DFT results

gaseous SnOBr2, name: dibromooxotin by ωB97M-V//ωB97X-D3(BJ) → Br 4p share of the extra electron's orbital in the relaxed anion 33 %, Sn 5s share of the extra electron's orbital in the relaxed anion 30 %, Sn 5p share of the extra electron's orbital in the relaxed anion 23 %, O 2p share of the extra electron's orbital in the relaxed anion 9 %, root-mean-square radius of the extra electron's orbital in the relaxed anion 2.2 Å